Simulation summary

amorphous InGaZnO4 of low density (5.24 g/cm³), nearest metal to an H on metal at interstitial H (charge -1) by HSE06 ΔSCF on r2SCAN geometries (remark: not checked against measurements; a learned potential made the glass; without the cell's charged background, about 0.2 eV higher per unit of positive charge; most sites probably have a lower form) → mean Ga 2p core-level binding-energy shift over 10 Ga sites (relative to the Ga mean in the defect-free film) -0.18 eV, Ga 2p binding energy minus its mean value in the defect-free film (minimum over 10 Ga sites) -0.64 eV, Ga 2p BE shift vs. the defect-free film's Ga mean (highest of 10 sites occupied by Ga) 0.14 eV, average Ga 2p binding energy of the 5 sites bonded to 3 O and 1 H minus the average for Ga in the defect-free film -0.13 eV, average Ga 2p binding energy of the 5 sites bonded to 4 O and 1 H minus the average for Ga in the defect-free film -0.23 eV